We ran hybrid DFT (HSE06) on a Si dangling bond backed by two C and one N near the nitrided SiO2/4H-SiC(11-20) interface (0.6 Å into the 4H-SiC from interface 1, total charge 0, reaction: Si• + H2 → Si-H + H) (remark: one path at one site in one model; this method missed its lab check) and found that its forward barrier height is 0.57 eV, its energy of the transition state relative to the final state is 0.03 eV and its energy of the final state relative to the initial state is 0.54 eV.

When a Si dangling bond (backed by three O) near the interface of SiO2 on Si0.75Ge0.25(001) strained to Si (3.6 Å into the amorphous SiO2 from interface 2, total charge 0, reaction: Si-F + H2O → Si-OH + HF) is calculated with hybrid DFT (HSE06) (remark: one path at one site in one model; not checked against measurements), the forward barrier height is 1.30 eV.

When regular O site near the interface between amorphous InGaZnO$_{4}$ and amorphous SiO$_{2}$ on top of it, model 2 (1.2 Å into the amorphous InGaZnO4 from interface 1, total charge +1, reaction: O-H → H on another O, sought towards the channel's middle) is calculated with DFT (r2SCAN) (remark: one path at one site in one model; not checked against measurements), the forward barrier height is 0.04 eV, the energy of the transition state relative to the final state is 0.04 eV and the energy of the final state relative to the initial state is 0.00 eV.

We ran hybrid DFT (HSE06) on a near-interface Si dangling bond with three O back-bonds at SiO$_{2}$/Si(111) (4.8 Å into the amorphous SiO2 from interface 2, total charge 0, reaction: Si• + H2 → Si-H + H) (remark: one path at one site in one model; this method missed its lab check) and found that its forward barrier height is 0.36 eV, its energy of the transition state relative to the final state is 0.23 eV and its energy of the final state relative to the initial state is 0.13 eV.